DFT results

Crystal & Symmetry & Method & Calculated band gap [eV] \\
\hline
Rb2NaMoF6 & Fm-3m & HSE06 & 4.51 \\